Simulation summary

Calculations on the dissociation of adsorbed CH₂CHCHCH₂O into adsorbed CH₂CHCHCH₂ and O on Ru(101̄5) with harmonic transition-state theory on RPBE//rev-vdW-DF2 yield a log10(kf/s⁻¹) at 200 °C of 5.5, a log10(kf/s⁻¹) at 300 °C of 6.9, a log10(kf/s⁻¹) at 400 °C of 7.9 and a log10 of the reverse reaction rate per site in s⁻¹ at unit coverages and 300 °C of -3.6.